First-principles data

tantalum tungsten telluride (TaWTe4), isolated sheet, in-plane εxx = εyy = +1% by GGA-PBEsol -> mean distance to the nearest neighbour 2.741 Å, height between the outermost atoms 3.780 Å, shortest distance from W to its first shell of neighbours 2.725 Å, longest distance from W to its first shell of neighbours 2.749 Å